r2SCAN meta-GGA run on elemental silicon-I, C_{Si}–Pt_{Si} center, charge -1, Cs but nearly C3v symmetry, local vibrational mode: the highest of 2 finished: isotope shift of the harmonic wavenumber (¹³C in place of ¹²C at the defect's C) = -20.6 cm-1, isotope shift of the harmonic wavenumber (³⁰Si in place of ²⁸Si at a Si 1.94 Å from the defect's C) = -2.8 cm-1